DFT results

a-InZnO (In:Zn = 1:1), Zn atom (bonded to 3 O and 1 H; to 4 O without the defect; 1.78 Å from the defect) at an O vacancy with one H 2.2 Å away (charge -1; as H on metal; the missing O was bonded to 2 In and 1 Zn; the metals nearest to the vacant site are In at 1.6 Å, In at 1.8 Å, Zn at 2.3 Å, In at 3.2 Å and In at 3.3 Å)
functional: LAK on r2SCAN geometries
remark: such values missed their lab check; a learned potential made the glass; the structure isn't a minimum in HSE06; it may ionize in a larger cell; metals trap two of the electrons, and in HSE06 such forms are almost never as stable as charge +1
⁶⁷Zn quadrupole coupling C_Q (eQV_zz/h): 30.5 MHz

α-cristobalite SiO2 (101) with a trimethylsiloxy grafting density of 2.4 nm⁻² and a surface OH density of 2.4 nm⁻², N atom (in a molecule with no bond to the surface; bonded to 2 C and Hf; one of 3 alike) of intact adsorbed HfCp(NMe2)3, coverage 0.61 per nm²
functional: PBEsol ΔSCF on r2SCAN+rVV10 geometries
remark: not checked against measurements; one of several forms of this termination
core-level N 1s binding-energy shift relative to N bonded to 2 C and Hf in gaseous HfCp(NMe2)3, a mean over 3 such atoms: -0.80 eV